DFT results

[r2SCAN+rVV10] wurtzite CdS, point defect Cu_Cd: Cu–S nearest-neighbour bond length for charge 0 = 2.32 Å, Cu displacement from the ideal lattice site, charge state 0 = 0.02 Å